At the r2SCANh level, Al4HgSb4Te (#160) shows a calculated smallest direct gap of 1.749 eV.

At the r²SCAN level, Sr2CaGa2P4 (P1) (+0.5% uniaxial strain along [100]) shows a calculated smallest direct gap of 1.526 eV.